DFT results

TM gives LaGa2Al2 (I4/mmm, No. 139) a density of electronic states g(E) within roughly 0.4 eV on either side of the Fermi level of 0.438 states/eV per atom. DFT (r2SCAN) gives RbGaF3 (P-1) (remark: doubtful) an effective mass of electrons of 1.07 m_e.